Simulation summary

tetragonal O1 Po1 Sr2 [P4/nmm]; r2SCAN+D3(BJ); directionally averaged hole effective mass (harmonic mean) 0.622 mₑ